First-principles data

| Crystal | Space group | Functional | Interband ε$_{2}$ averaged over 800–2500 nm |
|---|---|---|---|
| tetragonal Ti$_{2}$Pd$_{9}$Sn | P4/mmm, tetragonal | DFT-r2SCAN | 44 |